r2SCAN+rVV10 run on clean Mo(110) surface, band of the skeletal bend at Si bonded to three C and three Mo (mixed with the Mo-C stretch of CH3 bonded to Mo and Si; symmetric Mo-Si stretch of Si bonded to three C and three Mo; one mode per cell) at the reacting site after the step SiMe3(NMe2) → SiMe3* + NMe2*, cell covering 1.1 square nanometres (remark: not checked against measurements; the product may have lower forms) finished: IR intensity per cell with the field normal to the surface = 5.3 km/mol
rev-vdW-DF2 run on α-cristobalite SiO₂(101) surface with 4.9 single silanol groups per nm², band of the torsion of OH bonded to Si (one mode per cell) at the reacting site after the step O-H* + HfCp2Cl2 → O-Hf(C5H5)2Cl* + HCl, cell covering 1.6 square nanometres (remark: not checked against measurements; the product may have lower forms; less sure, as it couples to atoms that were held) finished: IR intensity per cell with the field normal to the surface = 0.5 km/mol